Computed values

LiGa₂SbO₆ (space group #1) / r2SCAN+U / E_f: -2.00 eV per atom
bismuth (space group #142) / r2SCAN+rVV10 / E_f: 0.13 eV per atom
TiVBr₆ (space group #5) / r2SCAN+U+rVV10 / E_f: -1.24 eV per atom
PdBrCl (space group #4) / r2SCAN+rVV10 / E_f: -0.55 eV per atom
KNaLaTaO5 (space group P4/nmm) / r2SCANh / E_f: -3.01 eV per atom
CsCdH3 (space group Pnma) / r2SCAN meta-GGA / E_f: -0.15 eV per atom
barium thiosilicate (space group #40) / r2SCAN+rVV10 / E_f: -1.85 eV per atom
barium cobalt orthosilicate (space group #9) / r2SCAN+U / E_f: -2.73 eV per atom
tetragonal bismuth titanate / r2SCAN meta-GGA / E_f: -2.23 eV per atom
Li5Cu9S9 (space group P3m1) / GGA-PBEsol / E_f: -0.57 eV per atom
Mg₂Hf₇Os₃Rh₆ (space group #164) / GGA-PBE / E_f: -0.77 eV per atom
LiBa₄HgTlF (space group #44), NM calculation / r2SCAN meta-GGA / E_f: -1.04 eV per atom
Pb₂ZnF₆ (space group #139) / r2SCAN meta-GGA / E_f: -2.56 eV per atom
Ba2VWO6 (space group Fm-3m) / HSE06 hybrid DFT / E_f: -2.76 eV per atom
BaAlPbH (space group #156) / HSE06 hybrid DFT / E_f: -0.51 eV per atom
Lu₂O₂(CN₂) (space group #164) / r2SCAN meta-GGA / E_f: -2.36 eV per atom
ordered Cs₀.₅K₀.₅Au (space group #225) / r2SCAN+rVV10 / E_f: -0.24 eV per atom
CsCoCl4 (space group I41/a) / r2SCAN+U+rVV10 / E_f: -1.26 eV per atom
RbOsOF4 (space group C2/m) / r2SCAN+rVV10 / E_f: -2.27 eV per atom
GdPt₄Pb (space group #216) / r2SCAN meta-GGA / E_f: -0.74 eV per atom
AgNi₂Cl₇ (space group #13) / r2SCAN meta-GGA / E_f: -0.74 eV per atom
NaGdAg₆O₈ (space group #200) / r2SCAN meta-GGA / E_f: -0.89 eV per atom
ThCoGe (space group #62) / r2SCAN meta-GGA / E_f: -0.56 eV per atom
MgVSiO₄ (space group #74) / r2SCAN+U / E_f: -2.86 eV per atom